formula; system; functional; remark; result
clean Nb(110); ordered monolayer of the phosphonic acid C4H11O3P (R-PO(OH)2 → RPO3H* + ½ H2, R = butyl), packing density 3.72 molecules/nm², 2 per supercell; optB88-vdW on rev-vdW-DF2 geometries; not checked against measurements; reaction energy per molecule relative to the uncoated surface and gas-phase molecules (negative = favorable) -3.60 eV
interstitial O near the a-HfO₂/a-In₃GaZn₂O₈ interface; 0.3 Å into the amorphous In3GaZn2O8 from interface 2, bonded to 1 Hf + 1 In + 1 O at charge 0, bonded to 2 Hf + 1 In at charge -2, Fermi level at the VBM of amorphous In3GaZn2O8, against O2 molecules; DFT-HSE06; "one site in one model; not checked against measurements"; formation energy of the 0 charge state 0.87 eV